{"compound": "WCs3O4F", "space_group": "I4/mcm, No. 140", "method": "r2SCAN meta-GGA", "formation energy [eV per atom]": -2.49}
{"compound": "Ru: the Ru(0001) surface with 1 O and 2 H added, structure a38666", "method": "Our DFT code (PBEsol)", "energy from the start [eV]": -0.28}
{"compound": "Zn-doped InP (1.2×10¹⁵ cm⁻³) under +0.52% strain", "method": "VASP (r2SCAN)", "remark": "the next with an even envelope", "splitting to the next level [meV]": 24.2}
{"compound": "IrLa", "space_group": "P4/mmm, No. 123", "method": "r2SCAN+rVV10", "density [g/cm³]": 12.16, "cohesive energy [eV/atom]": 6.51, "states at Fermi level [per eV per atom]": 0.31}
{"compound": "hexagonal 4H-SiC grown at T = 2175 °C (anion share 1) and doped to 10^19.5 cm⁻³ with scandium and to 10^19.5 cm⁻³ with tin", "method": "VASP (PBEsol)", "log10 of the holes per cm³": 17.66, "acceptor level [eV]": 0.286, "log10 of the solubility per cm³": 12.95, "supersaturation [eV]": 1.13}
{"compound": "fluorite-type barium bromide", "method": "r2SCAN+U, at the ground state's structure", "estimated depth of Eu²⁺'s 5d level below the conduction band [eV]": 1.30}
{"compound": "double perovskite LuLiCs2Cl6", "method": "r2SCAN+rVV10", "net magnetic moment [μB per atom]": 0.00}
{"compound": "In3Pt2(01-11) surface", "space_group": "P-3m1, No. 164", "method": "r2SCAN+rVV10", "surface energy [J/m²]": 1.11}
{"compound": "Pt5NbP(001) surface", "space_group": "P4/mmm, No. 123", "method": "RPBE", "adsorption energy of H by RPBE [eV]": -0.02}
{"compound": "Sn2CaF6", "space_group": "P3, No. 143", "method": "r2SCAN+rVV10", "density [g/cm³]": 4.26, "energy above competing phases [meV/atom]": 66, "cohesive energy [eV/atom]": 4.61}
{"compound": "MoC/HfO2/SiO2 MOS structure (t_HfO2 = 2.1 nm, t_SiO2 = 0.7 nm) containing 3 oxygen-plane and 4 contact-plane vacancies plus 3 second-plane N", "method": "DFT (PBE)", "work of separation [J/m²]": 7.51}
{"compound": "Al2O3: the α-Al2O3(0001) surface with 1 Cl, 1 F and 2 H added, and 1 O removed, structure 48389f", "method": "Our DFT code (PBEsol)", "energy from the start [eV]": -0.82}
{"compound": "MnICl", "space_group": "Pmmn, No. 59", "method": "r2SCAN+rVV10", "largest atomic moment [μB]": 4.37, "magnetisation [T]": 0.00, "lead of parallel spins over the best other order [meV per magnetic atom]": -34}
{"compound": "NV⁻ center in diamond under (−0.3, −0.3, 0)% strain", "method": "ΔSCF r2SCAN with Berry-phase dipoles", "Stark dipole along z [D]": 2.24}
{"compound": "γ-vanadium dihydride", "space_group": "Fm-3m, No. 225", "method": "DFT (PBE)", "net magnetic moment [μB per atom]": 0.00}
{"compound": "In3RhBa", "space_group": "Pm-3m, No. 221", "method": "r2SCAN meta-GGA", "net magnetic moment [μB per atom]": 0.00}
{"compound": "NiMgLa2O6", "space_group": "R-3, No. 148", "system": "element: O, temperature: 1200, vacancies: 2", "method": "PET-MAD, by classical dynamics", "remark": "an upper limit", "log10 of O's tracer diffusion coefficient (or its upper limit) at 1200 K with 2% of its sites empty, in dynamics under a universal potential [cm²/s]": -7.74, "log10 of O's ionic conductivity (or its upper limit) at 1200 K with 2% of its sites empty, in dynamics under a universal potential [S/cm]": -2.25}
{"compound": "HF in the presence of O=C(O)C(F)F at 10000 Pa and 260 °C", "method": "B3LYP-D3(BJ) saddle energies with OrbMol vibrations in Eyring rates", "remark": "the pressure is the additive's, beside 1,000 Pa of HF", "helper's share of the nitride's rate": 0.93, "log10 of the nitride's etch rate in nm/min": -1.65, "log10 of the selectivity for nitride": 3.83}
{"compound": "CuBa", "space_group": "P6/mmm, No. 191", "method": "r2SCAN meta-GGA", "formation energy [eV per atom]": -0.02}
{"compound": "Si with 1 As and 1 C added and 3 host atom(s) removed (configuration 393458)", "method": "r2SCAN meta-GGA", "energy from the start [eV]": -0.83}
{"compound": "CuAlTe2 (copper aluminum ditelluride)", "space_group": "I-42d, No. 122", "lab value": "band gap 2.06 eV (chalcopyrite, 300 K), density 5.5 g/cm³ (chalcopyrite)", "method": "HSE06+D3", "calculated least direct gap [eV]": 2.27, "density [g/cm³]": 5.46, "energy above competing phases [meV/atom]": -46}
{"compound": "BeZnS2", "space_group": "Pmc2_1, No. 26", "method": "r2SCAN meta-GGA", "volume [Å³ per atom]": 17.0}
{"compound": "HfRb2I6", "space_group": "Fm-3m, No. 225", "system": "hydrogen interstitial (H_i)", "method": "r2SCAN+rVV10, against HSE06's band edges", "defect's donor level, below the conduction-band bottom [eV]": 1.35, "defect's acceptor level, above the valence-band top [eV]": 1.61, "defect's deepest level, from the nearer band edge [eV]": 1.35}
{"compound": "CoDySi3(10-11) surface", "space_group": "P-6m2, No. 187", "system": "spin-restricted", "method": "r2SCAN meta-GGA", "surface energy [J/m²]": 1.69}
{"compound": "Nb2Ti5C2N6", "space_group": "P4/mmm, No. 123", "method": "a learned potential, which relaxed it where DFT didn't", "volume, as a learned potential alone relaxes it [Å³ per atom]": 10.34, "formation energy, as a learned potential alone relaxes it [eV per atom]": -1.265, "energy above rivals, as a learned potential alone relaxes it [meV per atom]": 195}
{"compound": "La2MgAl2S7", "space_group": "P-421m", "method": "r2SCAN meta-GGA", "formation energy [eV per atom]": -1.84}
{"compound": "Tl(BF4)F2", "space_group": "Pnma", "method": "G₀W₀@r2SCAN", "calculated band gap by G0W0 [eV]": 6.29}
{"compound": "Sn-doped Al38Ga6In4N48 under −1% strain", "method": "VASP (PBEsol, Makov-Payne)", "(+/−) depth [eV]": 0.00407, "correlation energy U [eV]": 0.0819}
{"compound": "Cu4PdY", "space_group": "F-43m, No. 216", "method": "r2SCAN meta-GGA", "formation energy [eV per atom]": -0.35}
{"compound": "WS2 grown at 1100 °C (anion share 0.85) with Nb at a doping level of 10^20.55 cm⁻³", "method": "VASP (PBEsol)", "remark": "in holes, at the solubility limit", "log10 of the doping limit per cm³": 20.95}
{"compound": "BiTlOF2", "space_group": "P4/nmm, No. 129", "method": "vdW-DF-cx", "volume [Å³ per atom]": 18.0}
{"compound": "NC–Si(NH)–O–Si(NH)–H dimers at −1% strain", "method": "VASP (PBE, half hole)", "N 1s shift [eV]": -0.53, "Si 2p shift of the left atom [eV]": 1.53, "Si 2p shift of the right atom [eV]": 1.36}